DFT results

formula & space group & system & theory & IP [eV] \\
\hline
ordered HfS$_{0.5}$Se$_{1.5}$ & P2/m, No. 10 & isolated sheet, 1 layer & HISS+SOC & 6.40 \\